First-principles data

compound; space group; system; method; density of states within about 0.4 eV of the Fermi level [states/eV per atom]
MgAg₂Sn; P4/mmm; Al_Sn defect, 1/8 substitution; r²SCAN; 0.279
Mg₆LaCu₂; P4/mmm; Au_Mg defect (site 2 of 3), 1/24 substitution; HSE12s; 0.468
BaMgPt₂Zn; I-4m2; neutral V_Zn defect, 25-atom simulation cell; HSEsol; 0.281
Y₂ZrPd₉; P4/mmm; Pt_Pd defect (site 4 of 4), 1/18 substitution; rev-vdW-DF2; 0.480
MnP-type PtSi; -; Ga_Si defect, 6.25% Ga doping; PBEsol; 0.229
ordered Zr₀.₈Ti₀.₂C; R-3m; neutral Ti_Zr defect (site 1 of 2), 30-atom simulation cell; OFR2; 0.163
ZrRu₂Si₂; I4/mmm; neutral V_Ru defect, 25-atom simulation cell; MN12-L; 0.398
VW₄Si₁₀; Fmmm; -; r2SCAN+rVV10+SOC; 0.219